| Formula | Symmetry | Case | Functional | Remark | Result |
|---|---|---|---|---|---|
| Mn3Fe3Pb2 | P-6m2 | - | DFT-PBE | - | N(E) within ~0.2 eV of EF 0.761 states/eV per atom; spin polarisation in the vicinity of the Fermi level 22.70 %; maximum spin magnetic moment on a single atom 1.985 μB |
| AuTe2I | Pmma | -3% biaxial strain in the (010) plane | PBE+D3(BJ) | doubtful | N(E) within ~0.2 eV of EF 0.130 states/eV per atom |
| NbRu | P63/mmc, No. 194 | - | DFT-PBEsol | - | N(E) within ~0.2 eV of EF 0.759 states/eV per atom; average Fermi velocity 5.044 10⁵ m/s |
| SnReSe4 | P-6m2, No. 187 | at the lattice parameters of SnReS4 | r²SCAN+rVV10 | - | N(E) within ~0.2 eV of EF 0.633 states/eV per atom |
| NiBi2 | C2/m, No. 12 | - | DFT-PBEsol | - | N(E) within ~0.2 eV of EF 0.495 states/eV per atom |
| Hf3Zr4In | Pmm2, No. 25 | - | r²SCAN+rVV10 | - | N(E) within ~0.2 eV of EF 0.781 states/eV per atom |
| ordered Hf0.5Ti0.5N | P-6m2, No. 187 | uniaxial strain ε = +1% along [1-100] | DFT-PBE | - | N(E) within ~0.2 eV of EF 0.283 states/eV per atom; energy difference ΔE with respect to the unstrained lattice 1.518 meV per atom; uniaxial stress (+ tensile, − compressive) 4.448 GPa |
| NbCo2Ni | P4/mmm, No. 123 | - | DFT-r2SCAN | - | N(E) within ~0.2 eV of EF 1.176 states/eV per atom; average Fermi velocity 2.712 10⁵ m/s; spin polarisation in the vicinity of the Fermi level -55.37 %; maximum spin magnetic moment on a single atom 1.854 μB |
| Cu4O2SeS | P2, No. 3 | -2.25% (001) biaxial strain | DFT-PBEsol | - | N(E) within ~0.2 eV of EF 0.424 states/eV per atom; energy difference ΔE with respect to the unstrained lattice 5.705 meV per atom |
| PbC3 | P-4m2, No. 115 | - | TPSS | - | N(E) within ~0.2 eV of EF 0.341 states/eV per atom; average Fermi velocity 6.992 10⁵ m/s |
| TiCo2Al | P4/mmm, No. 123 | uniaxial strain ε = -2.4% along [001] | DFT (LDA) | - | N(E) within ~0.2 eV of EF 0.583 states/eV per atom; average Fermi velocity 3.291 10⁵ m/s; energy difference ΔE with respect to the unstrained lattice 5.181 meV per atom; uniaxial stress (+ tensile, − compressive) -7.026 GPa |
| Pb2TiTaO6 | Pmm2, No. 25 | at 1.5 gigapascals | DFT-PBE | - | N(E) within ~0.2 eV of EF 0.304 states/eV per atom; spin polarisation in the vicinity of the Fermi level 23.62 %; maximum spin magnetic moment on a single atom 0.399 μB |
| indium bismuthide | Fm-3m, No. 225 | - | DFT-PBE | - | N(E) within ~0.2 eV of EF 0.634 states/eV per atom; average Fermi velocity 11.06 10⁵ m/s |
| InSn | P63/mmc | - | revTPSS | doubtful: the k-mesh, or the interpolation on it, may be too coarse | N(E) within ~0.2 eV of EF 0.541 states/eV per atom; average Fermi velocity 11.07 10⁵ m/s |
| TiSnTe4 | P3m1, No. 156 | - | DFT-r2SCAN | - | N(E) within ~0.2 eV of EF 0.413 states/eV per atom |
| BeAl | P-6m2, No. 187 | - | DFT-PBE | - | N(E) within ~0.2 eV of EF 0.368 states/eV per atom; average Fermi velocity 12.13 10⁵ m/s |